BiPbO2Cl (space group Cmcm, orthorhombic), (110) slab, slab thickness = 5.1 Å by r2SCAN => ionisation energy 5.62 eV
AgBGeO4 (space group I-4, tetragonal), (100) slab, slab thickness = 12.1 Å by HLE17 => ionisation energy 6.83 eV
ordered InSe0.5S0.5 (space group Pmn21, orthorhombic), freestanding sheet, 3L by LDA => ionisation energy 5.88 eV
Te2As2S (space group R-3m), sheet, 2 layers by LDA => ionisation energy 4.96 eV